{"formula": "CaZr₄Al₂C₃", "sg": "P3̄m1", "case": "(0001) surface", "xc": "r²SCAN", "surface energy σ [J m⁻²]": 1.03}
{"formula": "V₂O₅ (vanadia)", "sg": "I4/m", "xc": "r²SCAN", "shear modulus μ [GPa]": 14, "modulus of elasticity in tension [GPa]": 36}
{"formula": "HoTe₂", "sg": "Pnnm", "xc": "r²SCAN", "remark": "4f moments left out", "magnetization M [Bohr magnetons per atom]": 0.00}
{"formula": "Ta₃Te₂", "sg": "I4/mmm", "xc": "r2SCAN+rVV10", "energy relative to competing phases [meV atom⁻¹]": 16, "density of states at the Fermi energy [per eV per atom]": 0.45}